compound & symmetry & case & method & remark & result \\
\hline
wurtzite GaN & - & ($\mathrm{Li_{Ga}}$–$\mathrm{Zn_{Ga}}$) defect complex, total magnetization (μB): 1 for q = 0, 2 for q = -1, metastable minimum for q = -1 & HSE06 & such barriers missed their lab check, and real ones can be far lower & classical capture barrier from the configuration-coordinate curves (electron capture at charge 0) 0.10 eV \\
α-Al$_2$O$_3$ & R$\bar{3}$c & $\mathrm{Ni_{Al}}$, spin magnetic moments of 0 and 1 μB in charge states +1 and 0, respectively & HISS & the carrier changes its orbital on the way; such barriers missed their lab check, and real ones can be far lower & classical capture barrier from the configuration-coordinate curves (hole capture at charge 0) 0.04 eV; Marcus capture barrier (hole capture at charge 0) 0.03 eV \\
monoclinic HfO$_2$ & - & ($\mathrm{La_{Hf}}$–$\mathrm{Cu_{i}}$) defect complex, spin magnetic moments of 1 and 0 μB in charge states -1 and -2, respectively & HISS & one charge is never the lowest (negative U); such barriers missed their lab check, and real ones can be far lower & classical capture barrier from the configuration-coordinate curves (electron capture at charge -1) 0.00 eV; Marcus capture barrier (electron capture at charge -1) 0.00 eV \\
cubic In$_2$O$_3$ & - & $\mathrm{Te_{O}}$, total magnetization (μB): 0 for q = +6, 1 for q = +5, metastable minimum for q = +6 & r2SCAN & it has rearranged away from the named sites; a lower state was found; one charge is never the lowest (negative U); an unsure charge correction; one vibration describes it poorly; from an extrapolated curve; such barriers missed their lab check, and real ones can be far lower & classical capture barrier from the configuration-coordinate curves (electron capture at charge +6) 0.04 eV; Marcus capture barrier (electron capture at charge +6) 0.01 eV \\
4H-SiC & - & chlorine at the carbon position neighboring vanadium at the silicon position, on the quasi-cubic site of C and the quasi-cubic site of Si, net spin 2 μB at charge +2 and 3 μB at charge +1 & DD-r2SCAN & the spin is unsure; from an extrapolated curve; such barriers missed their lab check, and real ones can be far lower & classical capture barrier from the configuration-coordinate curves (hole capture at charge +1) 1.18 eV \\
rutile TiO$_2$ & - & vanadium at the titanium position, spin magnetic moments of 1 and 2 μB in charge states 0 and -1, respectively & r2SCAN & depends on the cell's size; the host also self-traps holes; such barriers missed their lab check, and real ones can be far lower & classical capture barrier from the configuration-coordinate curves (hole capture at charge -1) 0.56 eV \\
diamond cubic Si & Fd$\bar{3}$m & ($\mathrm{Al_{Si}}$–$\mathrm{Al_{Si}}$) defect complex, spin magnetic moments of 0 and 1 μB in charge states 0 and -1, respectively & DD-r2SCAN & from an extrapolated curve; such barriers missed their lab check, and real ones can be far lower & classical capture barrier from the configuration-coordinate curves (electron capture at charge 0) 0.19 eV; classical capture barrier from the configuration-coordinate curves (hole capture at charge -1) 0.17 eV \\
m-ZrO$_2$ & - & $\mathrm{C_{i}}$, spin magnetic moments of 1 and 0 μB in charge states +1 and 0, respectively & DD-r2SCAN & one charge is never the lowest (negative U); such barriers missed their lab check, and real ones can be far lower & classical capture barrier from the configuration-coordinate curves (electron capture at charge +1) 0.06 eV; Marcus capture barrier (electron capture at charge +1) 0.05 eV \\
2H-AlN & - & $\mathrm{Al_{i}}$, total magnetization (μB): 1 for q = 0, 0 for q = -1, metastable minimum for q = 0 & HSE06 & such barriers missed their lab check, and real ones can be far lower & classical capture barrier from the configuration-coordinate curves (electron capture at charge 0) 0.01 eV; Marcus capture barrier (electron capture at charge 0) 0.01 eV \\
rock salt MgO & - & $\mathrm{Au_{Mg}}$, spin magnetic moments of 1 and 0 μB in charge states 0 and -1, respectively & DD-r2SCAN & from an extrapolated curve; such barriers missed their lab check, and real ones can be far lower & classical capture barrier from the configuration-coordinate curves (hole capture at charge -1) 1.81 eV \\
monoclinic ZnGaInO$_4$ & P2/m & ($\mathrm{Mg_{Zn}}$–$\mathrm{Zn_{Ga}}$) defect complex, ordered cation arrangement, net magnetization 1 μB (q = 0), 0 μB (q = -1) & HISS & from an extrapolated curve; such barriers missed their lab check, and real ones can be far lower & classical capture barrier from the configuration-coordinate curves (hole capture at charge -1) 0.00 eV \\
HfZrO4 & Pc & Y on Zr's site next to a vacancy of O, on the O site with 1 Hf + 2 Zr neighbours at a mean 2.11 Å, net spin 1 μB at charge +2 and 0 μB at charge +1 & DD-r2SCAN & the host also self-traps holes; from an extrapolated curve; such barriers missed their lab check, and real ones can be far lower & classical capture barrier from the configuration-coordinate curves (hole capture at charge +1) 0.04 eV; Marcus capture barrier (hole capture at charge +1) 0.05 eV \\